Task: estimate the r2SCAN meta-GGA result for intermetallic LiSc4Zn3 (space group #139).
Answer: density 4.21 g/cm³, signed distance to the hull of all other phases (positive above) 40 meV/atom, atomization energy per atom 3.04 eV per atom and DOS at E_F 0.87 per eV per atom

Q: What does r2SCAN meta-GGA give for Rh7CuGe8 (rhodium copper germanide) (space group #8)?
A: The enthalpy of formation is -0.50 eV per atom.

Task: estimate the r2SCAN meta-GGA result for the (10-10) surface of Ta2Co3Ga (space group P63/mmc).
Answer: electron work function 4.58 eV

Q: What does HSE06 hybrid DFT give for Ba8Zr3Sb4O24 (space group #65)?
A: The computed VBM–CBM gap is 4.84 eV.

Q: What does r2SCAN meta-GGA give for GaAl3B5 (gallium aluminum boride) (space group #187)?
A: The volume per atom is 10.0 Å³ per atom.

Task: estimate the r2SCAN meta-GGA result for NiPd3Si4 (space group P21/m).
Answer: magnetic moment per atom 0.00 μ_B/atom

Task: estimate the r2SCAN meta-GGA result for intermetallic NbFeSn (space group #216) (elements: metals) (remark: another defect is cheaper).
Answer: lowest E_f (antisite pair) 2.56 eV

Task: estimate the r2SCAN meta-GGA result for W3B2C2 (space group #187).
Answer: magnetic moment per atom 0.00 μ_B/atom